Calculated properties

oxidation of the Ge–Si bond in SiGe (modeled as a Ge(SiH3)2(OH)-SiH3 cluster) by H2O2 together with F⁻ in aqueous solution, 3 additional explicit water molecules, 1 M preassociated etchant, stepwise oxidation by LC-ωPBE-D3(BJ)/SMD//B3LYP-D4 (remark: this method missed its lab check; ωB97M-V's barriers for Ge and SiGe are far above those from measured etch rates) -> Gibbs energy of activation at 25 °C taken as the largest increase from the reactants or any preceding minimum 99.8 kJ/mol, per-bond log10 TST rate (rate in s⁻¹) for 1 M preassociated etchant at T = 25 °C -4.7
the aqueous cleavage of the Si-Si bond of SiF3-SiH2OH (a cluster model of silicon) by F⁻, 3 further explicit waters, etchant at 1 mol/L, associative path by ωB97M-V/SMD//B3LYP-D4 (remark: this method missed its lab check) -> Gibbs energy of activation at 25 °C taken as the largest increase from the reactants or any preceding minimum 79.8 kJ/mol, log10 k (Eyring, per bond, k in s⁻¹, 25 °C, 1 M etchant) -1.2, log10 of the dilute-limit bimolecular TST rate constant per bond in M⁻¹ s⁻¹ at 25 °C 4.4